Computed values

At the r2SCAN+rVV10 level, single Pt atom on freestanding monolayer h-BN with one N vacancy (remark: not checked against measurements; leaving the opening costs more) shows a barrier to pass through the sheet from where it lands (from above) of 4.04 eV and a barrier to pass through the sheet from where it lands (from below) of 4.04 eV.

At the RPBE on r2SCAN+rVV10 geometries level, single Pd atom on freestanding graphene containing a C monovacancy at 2% biaxial tension (remark: not checked against measurements; leaving the opening costs more) shows a barrier to pass through the sheet from where it lands of 2.92 eV.

According to rev-vdW-DF2 on r2SCAN+rVV10 geometries, 1T-TiS2 monolayer, free-standing, with one top-side S point vacancy and one K atom (remark: not checked against measurements) has a barrier to pass through the sheet from where it lands (from above) of 4.38 eV and a barrier to pass through the sheet from where it lands (from below) of 4.35 eV.

At the r2SCAN+rVV10 level, one Ni atom on suspended single-layer 1H-MoS2 with one O substituting for S on the upper side (remark: not checked against measurements) shows a barrier to pass through the sheet from where it lands (from above) of 3.70 eV and a barrier to pass through the sheet from where it lands (from below) of 4.20 eV.

At the r2SCAN+rVV10 level, Nb adatom on porous free-standing graphene lacking one six-atom ring, the 6 dangling-bond edge atoms each capped by one H (remark: not checked against measurements; the highest hop lies on one face, not in the crossing; assumes that the spin changes freely) shows a barrier to pass through the sheet from where it lands of 1.27 eV.

According to rev-vdW-DF2 on r2SCAN+rVV10 geometries, one tungsten atom on free-standing graphene with a six-atom hole (one ring) whose 6 rim atoms are replaced by oxygen (remark: not checked against measurements; assumes that the spin changes freely) has a barrier to pass through the sheet from where it lands of 1.16 eV.

At the RPBE on r2SCAN+rVV10 geometries level, one Pb adatom on unsupported graphene with a double vacancy whose 4 dangling bonds are each capped by one H (remark: not checked against measurements) shows a barrier to pass through the sheet from where it lands of 3.47 eV and a barrier to pass through the sheet from its deepest site of 3.54 eV.

According to r2SCAN+rVV10, single Ru atom on free-standing ML 1H-WS2 with one empty S column (remark: not checked against measurements; the saddle is unconfirmed) has a barrier to pass through the sheet from where it lands of 3.44 eV.

According to r2SCAN+rVV10 on rev-vdW-DF2 geometries, single Pd atom on free-standing ML 1H-TaS2 with one empty S column (remark: not checked against measurements; leaving the opening costs more; noisy, as this method makes the sheet falsely magnetic) has a barrier to pass through the sheet from where it lands of 1.27 eV.

At the RPBE on r2SCAN+rVV10 geometries level, one Mo atom on suspended single-layer 1H-WS2 with two adjacent S2 double vacancies, each an empty column (remark: not checked against measurements; leaving the opening costs more) shows a barrier to pass through the sheet from where it lands of 2.30 eV and a barrier to pass through the sheet from its deepest site of 2.44 eV.

According to r2SCAN+rVV10, Fe adatom on suspended graphene with a 5-7 tilt grain boundary (misorientation angle 21.8°) (remark: not checked against measurements) has a barrier to pass through the sheet from where it lands of 4.12 eV.

At the rev-vdW-DF2 on r2SCAN+rVV10 geometries level, one Bi atom on suspended single-layer 1H-MoS2 with one O substituting for S on the upper side (remark: not checked against measurements; assumes that the spin changes freely) shows a barrier to pass through the sheet from where it lands (from above) of 7.10 eV and a barrier to pass through the sheet from where it lands (from below) of 6.94 eV.

According to HSE06+rVV10 on r2SCAN+rVV10 geometries, one Ru atom on free-standing pristine monolayer 1T-SnS2 (remark: not checked against measurements; assumes that the spin changes freely) has a barrier to pass through the sheet from where it lands of 1.79 eV.

At the rev-vdW-DF2 on r2SCAN+rVV10 geometries level, single-atom Sc on a free-standing graphene monolayer with a C divacancy (remark: not checked against measurements; leaving the opening costs more) shows a barrier to pass through the sheet from where it lands of 1.08 eV.

At the r2SCAN+rVV10 level, isolated Mo atom on a suspended pristine 1T-PtS2 monolayer (remark: not checked against measurements; a trap on the path costs more to leave) shows a barrier to pass through the sheet from where it lands of 0.00 eV.

At the HSE06+rVV10 on r2SCAN+rVV10 geometries level, one Pd adatom on freestanding perfect h-BN monolayer with the in-plane lattice expanded by 4% biaxially (remark: not checked against measurements) shows a barrier to pass through the sheet from where it lands of 6.23 eV.